1. CoPtNi2 (C2/m): DFT-PBE magnetic moment per atom 0.86 Bohr magnetons per atom
2. GaAlN2 (P3m1), P3m1 site ordering, fraction of unlike pairs = 12%: SevenNet-0 (machine-learned potential) formation enthalpy -0.98 eV per atom
3. Na2ZnHfO4 (C2/m): DFT-PBEsol calculated energy gap 2.86 eV
4. beta′-MgAg: DFT-r2SCAN density of states within about 0.2 eV of the Fermi energy 0.269 states/eV per atom, average Fermi velocity 13.24 10⁵ m/s
5. W3S5Se, ultrathin sheet: DFT-PBEsol (remark: doubtful) electron affinity 3.58 eV
6. manganese mononitride (I-4m2), (001) in-plane biaxial strain of +1.5%, no out-of-plane cell relaxation: DFT-PBE (remark: doubtful) strain energy per atom 4.512 meV atom⁻¹
7. Ge2N2O (I4/mmm), under 4.5 GPa pressure: DFT-PBEsol density of states within about 0.2 eV of the Fermi energy 0.122 states/eV per atom
8. Rb2ClBr (P4/mmm): DFT-PBE density 3.448 g/cm3, average distance from each atom to its closest neighbor 3.531 angstrom, unit-cell edge length a 4.099 angstrom, lattice parameter c 8.206 angstrom, mean bond length between the Rb site and its 14 nearest neighbours 3.787 angstrom